Cu3Pd (Pm-3m), cleavage on the (100) plane, L12 structure, cut between atomic planes 1.84 Å apart, with Cu outermost on one side and Cu and Pd on the other by r2SCAN -> density of broken bonds 59.4 per nm², longitudinal elastic stiffness along the plane's normal 208 GPa
trigonal silicon(IV) oxide (SiO2) (P3121, No. 152), cleavage fracture on (11-20) planes, α-quartz polymorph, O/O terminations, corrugated fracture surfaces overlapping by 1.05 Å along the plane normal by r2SCAN -> density of broken bonds 8.7 per nm², longitudinal elastic stiffness along the plane's normal 85 GPa